Q: What does r2SCAN+U+rVV10 give for Cs2CoAuI6 in Fmmm?
A: The Co spin moment magnitude (with SOC) is 2.37 μ_B and the Au spin moment magnitude (with SOC) is 0.16 μ_B.

Task: estimate the r2SCAN+rVV10 result for Rb3Mg2NpS6 in C2/m.
Answer: Np spin moment magnitude (with SOC) 2.19 μ_B